{"compound": "SnPt3S8", "system": "neutral antisite Pt on the S sublattice (PtS) (site 1 of 4) in a sheet, simulation box of 36 atoms", "method": "r2SCAN meta-GGA", "remark": "doubtful", "EA [eV]": 4.78}
{"compound": "SbSeCl", "system": "I atom occupying a Cl lattice site (ICl) in a sheet, on 1 of 12 sublattice sites", "method": "HSE06 hybrid DFT", "remark": "doubtful", "EA [eV]": 4.37}
{"compound": "YZnPS", "system": "sheet", "method": "r2SCAN meta-GGA", "EA [eV]": 5.00}
{"compound": "MgCu2SiSe3Te", "space_group": "Cm", "system": "(010) surface, 12.2 Å film", "method": "r2SCAN+SOC", "EA [eV]": 3.69}
{"compound": "ordered PbSe0.5Te0.5", "space_group": "P4/nmm", "system": "(101) facet, slab thickness = 8.4 Å", "method": "r2SCAN meta-GGA", "EA [eV]": 3.77}
{"compound": "RbLiSnF6", "space_group": "P312", "system": "(11-20) facet, slab thickness = 8.1 Å", "method": "GGA-PBEsol", "EA [eV]": 4.49}
{"compound": "SbBO3", "space_group": "P-1", "system": "2D slab, 4-layer stack", "method": "HSE06+D3(BJ)", "EA [eV]": 2.28}
{"compound": "Tl2MnSnTe4", "space_group": "I-42m", "system": "(100) facet, slab thickness = 4.2 Å", "method": "r2SCAN meta-GGA", "remark": "not the ground state", "EA [eV]": 4.47}
{"compound": "Bi2Te2Se", "space_group": "P21/m", "system": "(010) facet, slab thickness = 6.5 Å", "method": "HSE12s", "remark": "doubtful: the cell's symmetry or starting geometry may have kept it from a lower structure", "EA [eV]": 4.53}
{"compound": "MgZrN2", "system": "(001) film, about 11 Å thick ({11-20} on the underlying hexagonal axes), with Cd for the outermost Mg", "method": "rev-vdW-DF2", "EA [eV]": 2.93}
{"compound": "ordered Sb2Se1.5Te1.5", "system": "2D slab", "method": "r2SCAN meta-GGA", "remark": "doubtful", "EA [eV]": 4.55}
{"compound": "Ca3SeC3", "space_group": "P-6m2", "system": "(11-20) surface, 10.1 Å film", "method": "TASK", "EA [eV]": 1.22}
{"compound": "TiBr2 (titanium dibromide)", "system": "2D slab", "method": "HISS", "EA [eV]": 4.20}
{"compound": "Nb2Sn3S10", "space_group": "C2/m", "system": "2D slab, 2-layer stack", "method": "HISS", "EA [eV]": 5.60}
{"compound": "Zr3Se4Te2", "system": "sheet", "method": "r2SCAN+SOC", "EA [eV]": 5.00}
{"compound": "ordered Sn0.5Ge0.25Si0.25O2", "space_group": "Imm2", "system": "(010) facet, slab thickness = 9.7 Å", "method": "HSE06 hybrid DFT", "EA [eV]": 5.51}
{"compound": "InGa4As2Sb3", "space_group": "R3m", "system": "(11-20) surface, 6.4 Å film", "method": "HSE06 hybrid DFT", "EA [eV]": 4.42}
{"compound": "Ba2TeH2", "space_group": "I4/mmm", "system": "(101) facet, slab thickness = 12.4 Å", "method": "GGA-PBEsol", "EA [eV]": 0.99}
{"compound": "ordered ZnSn0.5Si0.5As2", "space_group": "I-42m", "system": "(100) facet, slab thickness = 14.2 Å", "method": "HSE06 hybrid DFT", "EA [eV]": 4.65}
{"compound": "GeO (germanium monoxide)", "space_group": "Pmn21", "system": "2D slab, 2-layer stack", "method": "DFT-LDA", "EA [eV]": 3.47}
{"compound": "ordered CdS0.2Se0.6Te0.2", "space_group": "R3m", "system": "(11-20) facet, slab thickness = 6.5 Å", "method": "HSE06 hybrid DFT", "EA [eV]": 3.78}
{"compound": "Rb2CrCl4 (rubidium tetrachlorochromate(II))", "space_group": "I4/mmm", "system": "(100) facet, slab thickness = 9.9 Å", "method": "HSE12s", "remark": "doubtful", "EA [eV]": 2.47}
{"compound": "ThCu2P2", "space_group": "P-3m1", "system": "(11-20) facet, slab thickness = 4.0 Å", "method": "r2SCAN meta-GGA", "EA [eV]": 2.76}
{"compound": "ZnHfN2", "space_group": "P3m1", "system": "(11-20) surface, 6.5 Å film", "method": "vdW-DF2", "EA [eV]": 2.30}